Simulation summary

At the DFT (r2SCAN) level, TiTaRe2Mo2 (space group Imm2) (1 + 1 superlattice) shows a density of states within about 0.4 eV of the Fermi level of 0.996 states/eV per atom.